Computed values

| crystal | system | method | largest Cl-Ti-Cl angle [degrees] |
|---|---|---|---|
| gaseous TiEtCl3⁻ | doublet, anion of: trichloro(ethyl)titanium | ωB97X-D3(BJ) | 117 |